| Formula | Space group | Method | Calculated band gap [eV] | experiment |
|---|---|---|---|---|
| GeO4V | Cc, No. 9 | r2SCAN+U | 0.69 | - |
| AgPbOBr | P4/nmm | hybrid DFT (HSE06) | 1.19 | - |
| ordered Sr0.5Ca0.5HfO3 | Pmc21, No. 26 | hybrid DFT (HSE06) | 6.01 | - |
| KSe2Tl | I4/mcm, No. 140 | hybrid DFT (HSE06) | 1.97 | - |
| beta-Ag2Se | - | hybrid DFT (HSE06) | 0.00 | band gap = 0.15 eV (orthorhombic) |
| NaCoPt2O6 | R3 | DFT (r2SCAN) | 1.95 | - |
| LiClO4·H2O | P1, No. 1 | GW (G₀W₀@r2SCAN) | 10.31 | - |
| CrO6Se2 | P-3, No. 147 | DFT (r2SCAN) | 0.49 | - |
| Mo2Nb2O11 | R-3m, No. 166 | DFT (r2SCAN) | 2.63 | - |
| Tc2MnAs | Fm-3m | DFT (r2SCAN) | 0.00 | - |
| Cl2SeSr2 | P-3m1, No. 164 | hybrid DFT (HSE06) | 4.53 | - |
| F6SnSr | Fm-3m, No. 225 | PBE0 | 8.88 | - |
| RbMnBr3 | Cmcm | r2SCAN+U | 3.89 | - |
| CsO4PbTa | Cm, No. 8 | DD-r2SCANH with spin-orbit coupling | 4.30 | - |
| As2Os3P4 | Pnnm, No. 58 | hybrid DFT (HSE06) | 1.32 | - |
| B2Na3Nb3O12 | Cc, No. 9 | DFT (r2SCAN) | 3.45 | - |